Simulation summary

Σ5 (310)[001] symmetric tilt coincidence-site-lattice boundary in CsCl-type NiAl with Si occupying the Ni site, replacing the most tightly squeezed nickel atom, one solute atom for every 0.78 nm² | DFT-r2SCAN (remark: not checked against measurements) | impurity segregation energy with respect to a substitutional lattice site in bulk NiAl (negative if bound): -0.15 eV